Computed values

crystal & space group & theory & remark & E$_{form}$ [eV atom⁻¹] \\
\hline
ZrTiGe & I4/mmm, #139 & HSE & doubtful: it includes the strain energy of another functional's geometry & -0.80 \\
In$_4$S$_4$TeSe & Imm2, #44 & r²SCAN & - & -0.69 \\